Computed values

When a regular Si-O bond near the interface of SiO2 on the polar faces of 4H-SiC (1.7 Å into the amorphous SiO2 from interface 1, the Si face, (0001), of 4H-SiC against SiO2, total charge 0, reaction: among the atoms of Si-O + HF, a step that breaks F-H and forms Si-F and O-H) is calculated with RPBE (remark: one path at one site in one model; not checked against measurements), the energy of reaction (final minus initial state) is 0.73 eV.